Computed values

DFT (PBEsol) predicts that a two-dimensional (2D) nanosheet of As has an average in-plane Young's modulus of the sheet of 35.53 N/m.
PBE+D3(BJ) gives a two-dimensional (2D) nanosheet of Sb an average in-plane Young's modulus of the sheet of 38.80 N/m.
SevenNet-l3i5 (machine-learned potential) gives a two-dimensional (2D) nanosheet of SSeW an average in-plane Young's modulus of the sheet of 80.79 N/m.
r2SCAN meta-GGA predicts that a two-dimensional (2D) nanosheet of MoSSe has an average in-plane Young's modulus of the sheet of 120.8 N/m.
DFT-LDA gives a two-dimensional (2D) nanosheet of gallium nitride GaN an average in-plane Young's modulus of the sheet of 115.8 N/m.
DFT-LDA gives a sheet of SnSe an average in-plane Young's modulus of the sheet of 40.77 N/m.
r2SCAN meta-GGA gives a two-dimensional (2D) nanosheet of bismuth sulfide Bi2S3 an average in-plane Young's modulus of the sheet of 72.90 N/m.
PET-MAD-S 1.6 (machine-learned potential) gives a sheet of SnSSe an average in-plane Young's modulus of the sheet of 61.61 N/m.
PET-OMAD-S (machine-learned potential) gives a two-dimensional (2D) nanosheet of GeS4Sc2 an average in-plane Young's modulus of the sheet of 117.8 N/m.
DFT (PBEsol) gives a two-dimensional (2D) nanosheet of indium selenide InSe an average in-plane Young's modulus of the sheet of 51.06 N/m.
PET-OMat-S (machine-learned potential) gives a two-dimensional (2D) nanosheet of GeS an average in-plane Young's modulus of the sheet of 36.40 N/m.
DFT (PBEsol) predicts that a two-dimensional (2D) nanosheet of tungsten sulfide WS2 has an average in-plane Young's modulus of the sheet of 148.4 N/m.
DFT (PBEsol) predicts that a sheet of MoS2 has an average in-plane Young's modulus of the sheet of 133.8 N/m.
PET-OMAD-S (machine-learned potential) gives a two-dimensional (2D) nanosheet of tungsten telluride WTe2 an average in-plane Young's modulus of the sheet of 89.75 N/m.
DFT (PBE) gives a two-dimensional (2D) nanosheet of gallium telluride GaTe an average in-plane Young's modulus of the sheet of 54.16 N/m.
DFT-LDA gives a two-dimensional (2D) nanosheet of BiSbSe3 an average in-plane Young's modulus of the sheet of 70.78 N/m.
PET-MAD-S 1.6+D3(BJ) (machine-learned potential) predicts that a two-dimensional (2D) nanosheet of BrNSn has an average in-plane Young's modulus of the sheet of 131.1 N/m.
PET-OMat-S (machine-learned potential) gives a sheet of Mo3Se2S4 an average in-plane Young's modulus of the sheet of 108.0 N/m.
PET-MAD-S 1.6+D3(BJ) (machine-learned potential) predicts that a two-dimensional (2D) nanosheet of tin platinum telluride SnPtTe4 has an average in-plane Young's modulus of the sheet of 45.46 N/m.
PET-OMAD-S (machine-learned potential) predicts that a two-dimensional (2D) nanosheet of GeSb2Se2Te2 has an average in-plane Young's modulus of the sheet of 59.74 N/m.
DFT (PBEsol) predicts that a two-dimensional (2D) nanosheet of zinc gallium oxide ZnGa2O4 has an average in-plane Young's modulus of the sheet of 182.1 N/m.
GFN1-xTB (tight binding) gives a two-dimensional (2D) nanosheet of titanium selenide TiSe2 an average in-plane Young's modulus of the sheet of 35.71 N/m.
PET-OMAD-S (machine-learned potential) gives a two-dimensional (2D) nanosheet of MoSeTe an average in-plane Young's modulus of the sheet of 71.59 N/m.
CHGNet 0.3.0 (machine-learned potential) predicts that a two-dimensional (2D) nanosheet of niobium selenide NbSe2 has an average in-plane Young's modulus of the sheet of 33.84 N/m.